According to GGA-PBEsol, V2Pd [P4/nmm, No. 129] (at a pressure of 2 GPa) has a V/N of 13 Å^3/atom.